Simulation summary

* gas-phase ligand-exchange reaction NbI₅ + Al(C₂H₅)₃ → Nb(C₂H₅)I₄ + Al(C₂H₅)₂I: ωB97X-D3(BJ) Nb–I interatomic distance for the bond that reacts in the first reactant 2.60 Å, Mayer bond order in reactant 1 of the Nb–I bond involved in the reaction 1.27, Hirshfeld charge of Nb in the first reactant 0.46 e, length of the aluminum–carbon bond that reacts in the second reactant 1.96 Å, Al-C Mayer BO (reacting bond, reactant 2) 1.03, Hirshfeld charge at the Al center of the second reactant 0.57 e
* the reactant complex of the gas-phase ligand exchange NbI5 + Al(CH3)2Cl → NbClI4 + Al(CH3)2I, singlet: ωB97X-D3(BJ) Nb-I bond length (bond that breaks during the reaction) 2.76 Å, Mayer bond order (MBO) of the Nb–I bond cleaved during the reaction 0.93, Al-Cl bond length (bond that breaks during the reaction) 2.15 Å, Mayer bond order (MBO) of the Al–Cl bond cleaved during the reaction 1.00, Nb-Cl bond distance (bond that forms during the reaction) 4.30 Å, niobium-chlorine bond order from Mayer analysis for the bond that the reaction forms 0.03